Computed values

When TaAgCo2 [P4/mmm, tetragonal] is calculated with PBE, the C33 is 283.1 GPa, the C44 is 136.7 GPa, the Poisson's ratio (Hill) is 0.296, the aggregate compressional wave velocity V_P is 5.224 km s⁻¹, the transverse acoustic velocity v_T in polycrystalline form is 2.813 km s⁻¹ and the θ_D from the mean sound velocity is 390.9 K. As measured, Ni3Si (Pm-3m) has a formation enthalpy of -149 kJ/mol (298 K). We ran LDA on L12 Ni3Si and found that its E_f is -0.53 eV atom⁻¹.